## TaCoAl intermetallic (space group No. 74)
HSE06 results
formation energy: -0.2 eV per atom

## lanthanum zinc phosphide LaZnP (space group No. 63)
HSE06 results
cell volume per atom: 21 Å3/atom